formula  symmetry  method  elastic constant C44 [GPa]  Poisson's ratio (Hill average)  longitudinal speed of sound in a polycrystal [km/s]  transverse speed of sound in a polycrystal [km/s]  elastic Debye temperature [K]
SrGaSiH  P3m1  PET-OMAD-S (machine-learned potential)  41.28  0.202  4.919  3.005  376.7